{"compound": "amorphous In-Ga-Zn oxide (In:Ga:Zn = 1:3:6)", "system": "O atom (bonded to 2 Ga and 2 Zn; 3.18 Å from the defect) at an O vacancy holding two H (charge +2; as one H on metal and a hydroxyl; the missing O was bonded to 2 Ga and 1 Zn; nearest metals Ga at 1.8 Å, Ga at 1.9 Å, Zn at 2.6 Å, Zn at 3.2 Å and Ga at 3.4 Å)", "method": "LAK on r²SCAN geometries", "remark": "such values missed their lab check; a learned potential made the glass", "nuclear quadrupole coupling constant C_Q of ¹⁷O [MHz]": 2.19}
{"compound": "amorphous In-Ga-Zn-O (In:Ga:Zn = 2:1:3)", "system": "O atom (bonded to 4 In; 3.93 Å from the defect) at interstitial H (charge -1; as a hydroxyl; nearest metals Zn at 2.3 Å, In at 2.5 Å, Zn at 2.6 Å, In at 2.8 Å and In at 2.8 Å)", "method": "LAK on r²SCAN geometries", "remark": "such values missed their lab check; a learned potential made the glass; it may ionize in a larger cell; metals trap two of the electrons, and in HSE06 such forms are almost never as stable as charge +1; the sign means little, as η is near 1", "nuclear quadrupole coupling constant C_Q of ¹⁷O [MHz]": -1.75}
{"compound": "amorphous Ga-Zn oxide (Ga:Zn = 1:5)", "system": "O atom (bonded to 1 Ga and 3 Zn; 2.99 Å from the defect) at interstitial H (charge -1; as H on metal; nearest metals Zn at 1.6 Å, Zn at 1.8 Å, Zn at 3.1 Å, Zn at 3.2 Å and Ga at 3.3 Å)", "method": "DFT (r2SCAN)", "remark": "such values missed their lab check; a learned potential made the glass; usually not the lowest form at this charge", "nuclear quadrupole coupling constant C_Q of ¹⁷O [MHz]": 2.62, "electric field gradient asymmetry parameter": 0.12}
{"compound": "amorphous In-Zn-O with In:Zn = 2:1", "system": "O atom (bonded to 3 In and 1 Zn; to 2 In and 1 Zn without the defect; 3.04 Å from the defect) at an O vacancy (charge +2; the missing O was bonded to 3 In; nearest metals In at 2.1 Å, In at 2.5 Å, In at 2.8 Å, Zn at 3.0 Å and Zn at 3.3 Å)", "method": "DFT (r2SCAN)", "remark": "such values missed their lab check; a learned potential made the glass; includes a lasting rearrangement of the glass; the sign means little, as η is near 1", "nuclear quadrupole coupling constant C_Q of ¹⁷O [MHz]": 1.94, "electric field gradient asymmetry parameter": 0.92}
{"compound": "amorphous In-Ga-Zn-O (In:Ga:Zn = 2:3:1)", "system": "O atom (bonded to 1 In and 2 Ga; 3.79 Å from the defect) at an O vacancy holding one H (charge -1; as H on metal; the missing O was bonded to 1 In and 2 Ga; nearest metals In at 1.8 Å, Ga at 1.8 Å, Ga at 2.4 Å, Zn at 2.8 Å and In at 2.9 Å)", "method": "DFT (r2SCAN)", "remark": "such values missed their lab check; a learned potential made the glass; metals trap two of the electrons, and in HSE06 such forms are almost never as stable as charge +1", "nuclear quadrupole coupling constant C_Q of ¹⁷O [MHz]": 5.86, "electric field gradient asymmetry parameter": 0.36}
{"compound": "amorphous InGaZnO4 quenched at 270 K/ps", "system": "O atom (bonded to 1 In, 1 Ga and 2 Zn; 2.87 Å from the defect) at an O vacancy holding one H (charge -1; as H on metal; the missing O was bonded to 1 In, 1 Ga and 2 Zn; nearest metals Ga at 1.7 Å, Zn at 1.9 Å, In at 2.1 Å, Zn at 2.2 Å and Zn at 3.4 Å)", "method": "HSE06 on r²SCAN geometries", "remark": "such values missed their lab check; a learned potential made the glass; metals trap two of the electrons, and in HSE06 such forms are almost never as stable as charge +1", "nuclear quadrupole coupling constant C_Q of ¹⁷O [MHz]": 3.36}
{"compound": "amorphous Ga-Zn-O with Ga:Zn = 2:1", "system": "O atom (bonded to 1 Ga and 2 Zn; 2.98 Å from the defect) at an O vacancy (charge +2; the missing O was bonded to 2 Ga and 1 Zn; nearest metals Ga at 2.3 Å, Zn at 2.3 Å, Ga at 2.4 Å, Ga at 3.1 Å and Ga at 3.4 Å)", "method": "HSE06 on r²SCAN geometries", "remark": "such values missed their lab check; a learned potential made the glass; the sign means little, as η is near 1", "nuclear quadrupole coupling constant C_Q of ¹⁷O [MHz]": -3.90}
{"compound": "amorphous Ga2O3 (a-Ga2O3)", "system": "O atom (neighbours Ga at 1.84 Å (which has 4 O), Ga at 1.86 Å (4 O), Ga at 1.87 Å (3 O); 2.72 Å from the defect) at interstitial H (charge -1; as H on metal; nearest metals Ga at 1.5 Å, Ga at 2.6 Å, Ga at 2.6 Å, Ga at 2.7 Å and Ga at 3.4 Å)", "method": "DFT (r2SCAN)", "remark": "such values missed their lab check; a learned potential made the glass; usually not the lowest form at this charge", "nuclear quadrupole coupling constant C_Q of ¹⁷O [MHz]": 5.30, "electric field gradient asymmetry parameter": 0.22}
{"compound": "amorphous Ga-Zn-O with Ga:Zn = 5:1", "system": "O atom (bonded to 3 Ga at 1.81 to 1.94 Å), defect-free, quenched sample 5", "method": "r²SCAN with semicore states", "remark": "such values missed their lab check; a learned potential made the glass", "nuclear quadrupole coupling constant C_Q of ¹⁷O [MHz]": 5.03}
{"compound": "amorphous In-Zn-O with In:Zn = 1:2", "system": "O atom (bonded to 1 In and 2 Zn; 3.84 Å from the defect) at interstitial H (charge -1; as H on metal; nearest metals Zn at 1.6 Å, In at 1.8 Å, Zn at 2.4 Å, Zn at 2.9 Å and Zn at 3.1 Å)", "method": "HSE06 on r²SCAN geometries", "remark": "such values missed their lab check; a learned potential made the glass; usually not the lowest form at this charge", "nuclear quadrupole coupling constant C_Q of ¹⁷O [MHz]": 5.66}
{"compound": "amorphous In-Ga-Zn oxide (In:Ga:Zn = 10:1:1)", "system": "O atom (bonded to 4 In at 2.12 to 2.20 Å), defect-free, quenched sample 7", "method": "r²SCAN with semicore states", "remark": "such values missed their lab check; a learned potential made the glass; the sign means little, as η is near 1", "nuclear quadrupole coupling constant C_Q of ¹⁷O [MHz]": 1.62}
{"compound": "amorphous In-Zn-O with In:Zn = 5:1", "system": "O atom (bonded to 3 In and 1 Zn; 2.99 Å from the defect) at an O vacancy holding one H (charge +1; as H on metal; the missing O was bonded to 4 In; nearest metals In at 2.0 Å, In at 2.4 Å, In at 2.5 Å, In at 2.7 Å and Zn at 3.1 Å)", "method": "LAK on r²SCAN geometries", "remark": "such values missed their lab check; a learned potential made the glass", "nuclear quadrupole coupling constant C_Q of ¹⁷O [MHz]": 1.96}